{"compound": "Pt4AgTiCu4 intermetallic", "space_group": "Pmmm", "system": "biaxially strained by -4.5% in the (100) plane, cell otherwise fixed", "method": "DFT-PBEsol", "density of states within about 0.2 eV of the Fermi level [states/eV per atom]": 0.467, "energy relative to the unstrained cell [meV/atom]": 92.43, "mean in-plane stress, positive in tension [GPa]": -27.09}
{"compound": "η-AuSn4", "space_group": "Ccce", "method": "r2SCAN+D3(BJ)", "density of states within about 0.2 eV of the Fermi level [states/eV per atom]": 0.394}